amorphous Al<sub>2</sub>O<sub>3</sub> bearing 7.2 OH groups per square nanometer, C atom (bonded to 3 H and Si; one of 3 alike) of intact adsorbed SiMe3(NMe2), at a coverage of 0.90/nm² by HSE06 ΔSCF on r²SCAN+rVV10 geometries (remark: not checked against measurements; one small patch, and a learned potential made the glass; the surface is metastable, as it has a lower form) -> E<sub>B</sub>(C 1s) − E<sub>B</sub>(C 1s of C bonded to 3 H and one Si in SiMe3(NMe2) gas) 0.06 eV
pristine Ru(0001), C atom (bonded to 3 H and N; one of 6 alike) of intact adsorbed ZrCp(NMe2)3, at a coverage of 0.99/nm² by r²SCAN ΔSCF on r²SCAN+rVV10 geometries (remark: not checked against measurements; partly dissociated, with a bond stretched by over 18%) -> C 1s BE shift (adsorbate-free surface WF added, ref. C bonded to 3 H and N in ZrCp(NMe2)3 gas) -0.05 eV, initial-state part of the C 1s shift (relative to C bonded to 3 H and N in gaseous ZrCp(NMe2)3, after adding the adsorbate-free surface's work function) 2.10 eV, final-state (screening) part of the C 1s shift (relative to C bonded to 3 H and N in gaseous ZrCp(NMe2)3, after adding the adsorbate-free surface's work function) -2.15 eV
Si(100)-(2×1), with one OH and one H on each dimer, and every OH on the same side of the row, C atom (bonded to 2 H, N and C; one of 4 alike) of intact adsorbed Hf(NEtMe)4, coverage 0.42 per nm² by r²SCAN ΔSCF on r²SCAN+rVV10 geometries (remark: not checked against measurements; the surface is metastable, as it has a lower form; at best metastable, as a reacted form is lower) -> C 1s BE shift from C with 2 H, N and C as bonded neighbors in TEMAH vapor -0.74 eV, initial-state effect on the C 1s BE shift, referenced to C with 2 H, N and C neighbours in gas-phase tetrakis(ethylmethylamido)hafnium 0.24 eV, core-hole screening contribution to the C 1s BE shift, referenced to C bonded to 2 H, N and C in gaseous tetrakis(ethylmethylamino)hafnium -0.98 eV
clean (010) face of orthorhombic NiSi (Pnma, shortest axis b), C atom (in C3H9Si; bonded to 3 H and Si; one of 3 alike) of reacted SiMe3(NHSiMe3) (split into C3H9Si (on Si) and C3H10NSi (on Si)), at a coverage of 0.44/nm² by r²SCAN ΔSCF on r²SCAN+rVV10 geometries (remark: not checked against measurements; the thin slab distorts; the surface is metastable, as it has a lower form; other products may be lower) -> core-level C 1s binding-energy shift (relative to C bonded to 3 H and Si in gaseous SiMe3(NHSiMe3), after adding the adsorbate-free surface's work function) -0.93 eV, initial-state part of the C 1s shift (relative to C bonded to 3 H and Si in gaseous SiMe3(NHSiMe3), after adding the adsorbate-free surface's work function) 0.89 eV, final-state (screening) part of the C 1s shift (relative to C bonded to 3 H and Si in gaseous SiMe3(NHSiMe3), after adding the adsorbate-free surface's work function) -1.82 eV
SiO<sub>2</sub>(101) (α-cristobalite, 4.9 Cl nm⁻²), C atom (in C2H6Al; bonded to 3 H and Al; one of 2 alike) of reacted AlMe3 (split into C2H6AlCl (with Cl from the slab, with no bond to the surface) and CH3 (on Si)), at a coverage of 0.61/nm² by HSE06 ΔSCF on r²SCAN+rVV10 geometries (remark: not checked against measurements; other products may be lower) -> shift in C 1s binding energy from that of C bonded to 3 H and Al in gaseous trimethylaluminum (TMA) -0.42 eV
β-Si3N4(0001) with 6.0 NH2 and 6.0 NH per nm², C atom (in a molecule with no bond to the surface; bonded to 3 H and C; one of 4 alike) of intact adsorbed SiH2(NEt2)2, coverage 0.67 per nm² by r²SCAN ΔSCF on r²SCAN+rVV10 geometries (remark: not checked against measurements) -> C 1s core-level shift (CLS) relative to C bonded to 3 H and C in gas-phase SiH2(NEt2)2 -0.94 eV, initial-state part of the C 1s shift (relative to C bonded to 3 H and C in gaseous SiH2(NEt2)2) -0.08 eV, final-state (screening) part of the C 1s shift (relative to C bonded to 3 H and C in gaseous SiH2(NEt2)2) -0.86 eV
nitrided SiO<sub>2</sub>/4H-SiC (polar faces), C atom (bonded to 1 H at 1.11 Å and 3 Si at 1.87 to 1.93 Å; bonded to the added H; 0.9 Å into the 4H-SiC from the interface at the Si face (0001) of 4H-SiC) at interstitial H (charge +1; 2.0 Å into the 4H-SiC from the interface at the Si face (0001) of 4H-SiC) in a stack by r²SCAN ΔSCF on HSE06 geometries (remark: atoms' shifts narrowly missed their lab check; one small model of the interface) -> C 1s chemical shift relative to the same atom in the absence of the defect 0.84 eV
Si0.5Ge0.5(100)-(2×1), with one H on each dimer atom, C atom (in C5H5Mg; bonded to H, 2 C and Mg; one of 5 alike) of the adsorbed product of the step Si-H* + MgCp2 → Si-Mg(C5H5)* + CpH, coverage 0.82 per nm² by HSE06 ΔSCF on r²SCAN+rVV10 geometries (remark: not checked against measurements; one random arrangement of the alloy; the product may have lower forms) -> shift in carbon 1s binding energy from that of carbon bonded to H, 2 C and Mg in gaseous bis(cyclopentadienyl)magnesium -0.52 eV